First-principles data

r²SCAN+D3(BJ)-ATM predicts that P substituting for S in MoSSe in R3m (under -3% of biaxial strain in the (0001) plane (on the ordered crystal's own axes), 1 in 12) has a substitution energy of 2.10 eV.